Simulation summary

| Crystal | Space group | Theory | Result |
|---|---|---|---|
| KLiTe | P4/nmm | r2SCAN+rVV10 | 3p orbital population per K atom (occupied states) 6.0; DOS-weighted average of E − E_VBM over occupied K 3p states -13.68 eV; 5s orbital population per Te atom (occupied states) 1.8; DOS-weighted average of E − E_VBM over occupied Te 5s states -9.46 eV; 5p orbital population per Te atom (occupied states) 5.3; DOS-weighted average of E − E_VBM over occupied Te 5p states -1.04 eV |
| NaCo2TeO6 | R3, no. 146 | r2SCAN+U | E_hull 31 meV atom⁻¹; density ρ 5.57 g cm⁻³; ΔHf (incl. SOC) -1.373 eV/atom |